Calculated properties

Q: What does PBEsol give for PdNi (space group P-6m2) (+2.25% biaxial strain in the (10-10) plane, other dimensions held)?
A: The mean distance to the nearest neighbour is 2.637 Å, the shortest distance from Pd to its first shell of neighbours is 2.637 Å and the longest distance from Pd to its first shell of neighbours is 2.720 Å.

Q: What does PBE+D3(BJ) give for ZrSnS4 (space group P-3m1) (on the lattice of ZrSnSe4)?
A: The mean distance to the nearest neighbour is 2.608 Å and the mean distance from the S site to its 3 nearest neighbours is 2.608 Å.

Q: What does r²SCAN give for vacancy-ordered double perovskite cesium hexaiodoplatinate (with the lattice vectors of Rb₂PtI₆)?
A: The mean distance to the nearest neighbour is 2.991 Å and the mean distance from the Cs site to its 12 nearest neighbours is 4.025 Å.

Task: estimate the PBEsol result for tungsten digermanide (space group I4/mmm, #139) ([100]–[001] shear strain: +3%).
Answer: mean distance to the nearest neighbour 2.668 Å, shortest distance from Ge to its first shell of neighbours 2.668 Å and longest distance from Ge to its first shell of neighbours 2.766 Å

Q: What does r²SCAN give for AuCu3-type ThSn₃ ((001) in-plane biaxial strain of -3%, no out-of-plane cell relaxation)?
A: The mean distance to the nearest neighbour is 3.253 Å, the shortest distance from Th to its first shell of neighbours is 3.253 Å and the longest distance from Th to its first shell of neighbours is 3.304 Å.

Q: What does PBEsol give for LaSc₂S₄Br (space group P4/mmm, #123) ([001]–[100] shear strain: +1.5%)?
A: The mean distance to the nearest neighbour is 2.555 Å, the shortest distance from Br to its first shell of neighbours is 2.581 Å and the longest distance from Br to its first shell of neighbours is 2.581 Å.

Q: What does PBEsol give for MgCdZnO₃ (magnesium cadmium zinc oxide) (space group Cm, #8) ([010]–[001] shear strain: +4.5%)?
A: The mean distance to the nearest neighbour is 2.004 Å, the shortest distance from Zn to its first shell of neighbours is 1.962 Å and the longest distance from Zn to its first shell of neighbours is 1.992 Å.

Task: estimate the PBE result for Mn₂SO₄ (space group P2/c, #13) (with the lattice vectors of Zn₂SO₄).
Answer: mean distance to the nearest neighbour 1.666 Å and mean distance from the Mn site to its 4 nearest neighbours 2.265 Å

Task: estimate the PBEsol result for a two-dimensional crystal of ordered In₀.₇₅Ga₀.₂₅Se₀.₇₅S₀.₂₅ (-1.5% in-plane biaxial strain).
Answer: mean distance to the nearest neighbour 2.506 Å, height between the outermost atoms 5.301 Å, shortest distance from Se to its first shell of neighbours 2.479 Å and longest distance from Se to its first shell of neighbours 2.654 Å

Q: What does PBEsol give for TiNbSiGe (space group Pmmm, #47) (+3% strain along the [001] axis, no transverse cell relaxation)?
A: The mean distance to the nearest neighbour is 2.622 Å, the shortest distance from Ge to its first shell of neighbours is 2.599 Å and the longest distance from Ge to its first shell of neighbours is 3.041 Å.

Task: estimate the PBEsol result for YSc₃AlInN₆ (space group Pmm2, #25) (+1.6% strain along the [100] axis, no transverse cell relaxation).
Answer: mean distance to the nearest neighbour 2.240 Å, shortest distance from N to its first shell of neighbours 2.161 Å and longest distance from N to its first shell of neighbours 2.333 Å

Task: estimate the PBEsol result for ordered SnSe₀.₅Te₀.₅ (space group R3̄m, #166) (with the lattice vectors of Ge₂SeTe).
Answer: mean distance to the nearest neighbour 2.829 Å and mean distance from the Sn site to its 6 nearest neighbours 2.864 Å

Task: estimate the PBE result for Ru3Co2Ni (space group P4/mmm) (on the lattice of Fe3Co2Ni).
Answer: mean distance to the nearest neighbour 2.464 Å and mean distance from the Ru site to its first shell of neighbours 2.544 Å

Task: estimate the PBEsol result for TiCo (space group Pm-3m) (-4.5% biaxial strain in the (001) plane, other dimensions held) (remark: not the ground state).
Answer: mean distance to the nearest neighbour 2.468 Å, shortest distance from Ti to its first shell of neighbours 2.468 Å and longest distance from Ti to its first shell of neighbours 2.468 Å

Task: estimate the PBEsol result for ordered Cd₀.₅Zn₀.₅Te (space group R3m, #160) ([11̄00]–[112̄0] shear strain: +1.12%).
Answer: mean distance to the nearest neighbour 2.675 Å, shortest distance from Zn to its first shell of neighbours 2.626 Å and longest distance from Zn to its first shell of neighbours 2.685 Å

Task: estimate the PBEsol result for IrNiSi (iridium nickel silicide) (space group F4̄3m, #216) (with the lattice vectors of CoNiSi).
Answer: mean distance to the nearest neighbour 2.291 Å and mean distance from the Ir site to its 4 nearest neighbours 2.291 Å

Task: estimate the PBE result for the Ni-Au-Sn compound Ni₃Au₃Sn₂ (space group Pm, #6) (with the lattice vectors of Ni₃Cu₃Sn₂).
Answer: mean distance to the nearest neighbour 2.611 Å and mean distance from the Au site to its 12 nearest neighbours 2.699 Å

Task: estimate the r²SCAN result for a sheet of VOCl (-1% biaxial strain in its plane).
Answer: mean distance to the nearest neighbour 2.094 Å, height between the outermost atoms 5.290 Å, shortest distance from V to its first shell of neighbours 1.957 Å and longest distance from V to its first shell of neighbours 2.370 Å

Q: What does PBE give for Ag2CoBi (space group Fm-3m) (on the lattice of Ag2CoSn)?
A: The mean distance to the nearest neighbour is 2.846 Å and the mean distance from the Bi site to its 8 nearest neighbours is 2.846 Å.

Task: estimate the PBEsol result for Rb₄PdPtC₄ (rubidium palladium platinum carbide) (space group C2/m, #12) ([010]–[100] shear strain: +3%).
Answer: mean distance to the nearest neighbour 2.150 Å, shortest distance from Rb to its first shell of neighbours 3.114 Å and longest distance from Rb to its first shell of neighbours 3.935 Å

Q: What does PBE give for a two-dimensional crystal of BiInSe₃ (bismuth indium selenide) (+0.8% in-plane biaxial strain)?
A: The mean distance to the nearest neighbour is 2.829 Å, the height between the outermost atoms is 6.659 Å, the shortest distance from In to its first shell of neighbours is 2.712 Å and the longest distance from In to its first shell of neighbours is 2.995 Å.

Q: What does PBEsol give for a sheet of VMoO5 (-1% uniaxial strain in its plane, at right angles to a shortest lattice vector)?
A: The mean distance to the nearest neighbour is 1.713 Å, the height between the outermost atoms is 6.289 Å, the shortest distance from Mo to its first shell of neighbours is 1.773 Å, the longest distance from Mo to its first shell of neighbours is 1.773 Å and the transverse strain in the plane is -0.097 %.

Q: What does r²SCAN give for ordered HfSn₀.₅Si₀.₂₅Ge₀.₂₅O₄ (space group P4̄m2, #115) (+1.6% strain along the [110] axis, no transverse cell relaxation)?
A: The mean distance to the nearest neighbour is 1.865 Å, the shortest distance from Ge to its first shell of neighbours is 1.762 Å and the longest distance from Ge to its first shell of neighbours is 1.762 Å.

Task: estimate the PBE result for KBiHf₂O₆ (potassium bismuth hafnium oxide) (space group Amm2, #38) ((001) in-plane biaxial strain of +4.5%, no out-of-plane cell relaxation).
Answer: mean distance to the nearest neighbour 2.174 Å, shortest distance from K to its first shell of neighbours 2.932 Å and longest distance from K to its first shell of neighbours 3.695 Å

Task: estimate the PBE result for ordered Rb₁.₅K₁.₅CuO (space group P4̄m2, #115) (with the lattice vectors of Rb₃K₃Au₂O₂).
Answer: mean distance to the nearest neighbour 2.941 Å and mean distance from the Cu site to its 12 nearest neighbours 3.872 Å

Task: estimate the LDA result for ordered Sc₀.₅Al₀.₅N (space group P6̄m2, #187) ([11̄00]–[0001] shear strain: +1.5%).
Answer: mean distance to the nearest neighbour 2.018 Å, shortest distance from Sc to its first shell of neighbours 2.018 Å and longest distance from Sc to its first shell of neighbours 2.151 Å

Q: What does PBE give for a two-dimensional crystal of TaVNb₂S₈ (tantalum vanadium niobium sulfide) (-2.4% in-plane biaxial strain)?
A: The mean distance to the nearest neighbour is 2.417 Å, the height between the outermost atoms is 3.167 Å, the shortest distance from S to its first shell of neighbours is 2.386 Å and the longest distance from S to its first shell of neighbours is 2.472 Å.

Task: estimate the rev-vdW-DF2 result for ZnSnO₂ (zinc tin oxide) (space group P4mm, #99) (with the lattice vectors of CdSnO₂).
Answer: mean distance to the nearest neighbour 2.124 Å and mean distance from the Zn site to its 4 nearest neighbours 2.068 Å

Q: What does PBEsol give for cubic rubidium hexabromostannate (with the lattice vectors of K₂SnBr₆)?
A: The mean distance to the nearest neighbour is 2.859 Å and the mean distance from the Rb site to its 12 nearest neighbours is 3.722 Å.

Q: What does PBEsol give for a two-dimensional crystal of CoCrCl₆ (cobalt chromium chloride) (uniaxial strain of +1% parallel to the shortest primitive vector)?
A: The mean distance to the nearest neighbour is 2.242 Å, the height between the outermost atoms is 2.574 Å, the shortest distance from Cl to its first shell of neighbours is 2.230 Å, the longest distance from Cl to its first shell of neighbours is 2.319 Å and the transverse strain in the plane is -0.254 %.

Task: estimate the r²SCAN result for ordered LiTa₀.₅Nb₀.₅O₃ (space group C2, #5) ((100) in-plane biaxial strain of +2%, no out-of-plane cell relaxation).
Answer: mean distance to the nearest neighbour 1.975 Å, shortest distance from Li to its first shell of neighbours 2.018 Å and longest distance from Li to its first shell of neighbours 2.143 Å

Task: estimate the PBEsol result for AgS (silver sulfide) (space group C2/c, #15) ((001) in-plane biaxial strain of -2.4%, no out-of-plane cell relaxation).
Answer: mean distance to the nearest neighbour 2.406 Å, shortest distance from S to its first shell of neighbours 2.406 Å and longest distance from S to its first shell of neighbours 2.469 Å